Calculated properties

crystal & symmetry & system & theory & remark & defect formation enthalpy ΔHf [eV] \\
\hline
intermetallic Pt9CuZn2 & P4/mmm, no. 123 & neutral V_{Pt} (site 1 of 4), 48-atom supercell, referenced to the pure elements & r²SCAN+SOC & doubtful: it includes the strain energy of another functional's geometry & 1.5 \\
calcium magnesium phosphide (CaMgP) & I4/mmm, no. 139 & neutral V_{P}, 30-atom supercell, referenced to the pure elements & r2SCAN & - & 3.9 \\
Ta2CN & P-3m1, no. 164 & neutral V_{Ta} (next to 3 C and 3 N), 32-atom supercell, referenced to the pure elements & SCAN & doubtful: it includes the strain energy of another functional's geometry & 2.9 \\
Rb2KPdF6 & I4/m & neutral Rb vacancy, 30-atom cell, from the pure elements & PBEsol & - & 3.4 \\